Simulation summary

PET-OMAD-S (machine-learned potential) gives the (110) surface of Ba4CaAg (P4/mmm, No. 123) (thickness t = 11.6 Å) a specific surface energy of 0.3 J/m2.
PBEsol gives the (100) surface of BaAuAl2Ge (I4mm, No. 107) (thickness t = 6.6 Å) a specific surface energy of 1.0 J/m2.
r²SCAN predicts that the (001) surface of CaPtH4 (Immm, No. 71) (thickness t = 10.2 Å) has a specific surface energy of 0.2 J/m2.
LDA gives the (10-10) surface of SrIrZn2 (R-3m, No. 166) (thickness t = 9.9 Å) (remark: doubtful: it includes the strain energy of another functional's geometry) a specific surface energy of 1.8 J/m2.
PET-OMAD-S (machine-learned potential) gives the (11-20) surface of Ba2YS3 (P-3m1, No. 164) (thickness t = 12.5 Å) a specific surface energy of 0.7 J/m2.
PBEsol gives the (110) surface of half-Heusler MgCuSb (F-43m, No. 216) (thickness t = 8.7 Å) a specific surface energy of 0.8 J/m2.
r²SCAN gives the (10-10) surface of Fe2Rh3Cu (P-3m1, No. 164) (thickness t = 10.8 Å) a specific surface energy of 2.4 J/m2.
HSE03+SOC predicts that the (001) surface of ZnInGa (C2/m, No. 12) (thickness t = 11.9 Å) (remark: doubtful: it includes the strain energy of another functional's geometry) has a specific surface energy of 0.7 J/m2.
HSE12s+SOC predicts that the (110) surface of Li2CaGe (Fm-3m) (6.9 Å film) (remark: doubtful: it includes the strain energy of another functional's geometry) has a specific surface energy of 0.8 J/m2.
MACE-MPA-0 (machine-learned potential) predicts that the (11-20) surface of CsKNa2Te2 (P-3m1, No. 164) (thickness t = 10.7 Å) has a specific surface energy of 0.3 J/m2.
r²SCAN predicts that the (100) surface of BaRu2BP (I4mm, No. 107) (thickness t = 4.0 Å) has a specific surface energy of 1.7 J/m2.
r2SCAN+D3(BJ)-ATM predicts that the (010) surface of TiRu3P2 (Pmc21, No. 26) (thickness t = 13.6 Å) has a specific surface energy of 2.6 J/m2.
PBEsol gives the (100) surface of In3Ga2Sb5 (I-4m2) (4.5 Å film) a specific surface energy of 0.4 J/m2.
HSE06 gives the (100) surface of Co2Pt2Ni5 (C2/m, No. 12) (thickness t = 10.2 Å) (remark: doubtful: it includes the strain energy of another functional's geometry) a specific surface energy of 1.8 J/m2.
r2SCAN+D3(BJ)-ATM gives the (101) surface of Y3AgZn2 (P4/mmm, No. 123) (thickness t = 10.1 Å) a specific surface energy of 1.5 J/m2.
AM05 gives the (11-20) surface of InBi (P-6m2, No. 187) (thickness t = 15.4 Å) (remark: doubtful: it includes the strain energy of another functional's geometry) a specific surface energy of 0.4 J/m2.
MS-B86bl gives the (001) surface of Mg2GaAl2 (P2/m, No. 10) (thickness t = 6.9 Å) a specific surface energy of 0.9 J/m2.
PET-MAD-S 1.6 (machine-learned potential) predicts that the (001) surface of Mg2C3 (Pnnm, No. 58) (thickness t = 3.7 Å) has a specific surface energy of 1.0 J/m2.
WC gives the (110) surface of ordered Hf0.5Zr0.5Ag (P4mm, No. 99) (thickness t = 9.7 Å) (remark: doubtful: it includes the strain energy of another functional's geometry) a specific surface energy of 1.8 J/m2.
PBEsol gives the (001) surface of V2Pd3 (Cmcm) (8.7 Å film) a specific surface energy of 2.0 J/m2.
HSE06 predicts that the (100) surface of Ni7In3 (C2/m, No. 12) (thickness t = 19.5 Å) (remark: doubtful: it includes the strain energy of another functional's geometry) has a specific surface energy of 1.5 J/m2.
HSE06 gives the (100) surface of Ni5In (Cmmm, No. 65) (thickness t = 5.5 Å) (remark: doubtful: it includes the strain energy of another functional's geometry) a specific surface energy of 1.3 J/m2.
r²SCAN gives the (010) surface of CaAu3Sn3 (P21/m) (7.0 Å film) a specific surface energy of 0.5 J/m2.
PET-MAD-S 1.6 (machine-learned potential) gives the (100) surface of NaSr3Sb2H (Immm, No. 71) (thickness t = 7.1 Å) a specific surface energy of 1.0 J/m2.
WC predicts that the (0001) surface of MgAg4Al2 (R-3m, No. 166) (thickness t = 6.9 Å) (remark: doubtful: it includes the strain energy of another functional's geometry) has a specific surface energy of 0.8 J/m2.
HSE06 gives the (11-20) surface of Hf2AlN (R-3m, No. 166) (thickness t = 9.5 Å) (remark: doubtful: it includes the strain energy of another functional's geometry) a specific surface energy of 2.0 J/m2.
HSE06 gives the (100) surface of HfTi2O (Cmmm) (11.4 Å film) (remark: doubtful: it includes the strain energy of another functional's geometry) a specific surface energy of 2.0 J/m2.
PET-OMat-S (machine-learned potential) gives the (100) surface of Hf2TaSi2 (P4/mbm, No. 127) (thickness t = 13.6 Å) a specific surface energy of 2.5 J/m2.
PET-OMat-S (machine-learned potential) predicts that the (100) surface of LaSnSe (P4/nmm, No. 129) (thickness t = 4.2 Å) has a specific surface energy of 0.5 J/m2.
HSE06 predicts that the (100) surface of MgHg2Zn2Te5 (I-4m2, No. 119) (thickness t = 6.7 Å) has a specific surface energy of 0.2 J/m2.
r2SCAN+SOC predicts that the (10-11) surface of Y4Ir2Pd (R-3m, No. 166) (thickness t = 8.2 Å) (remark: doubtful: it includes the strain energy of another functional's geometry) has a specific surface energy of 1.4 J/m2.
r²SCAN predicts that the (010) surface of Au3Ge2 (P-1, No. 2) (thickness t = 5.3 Å) has a specific surface energy of 0.6 J/m2.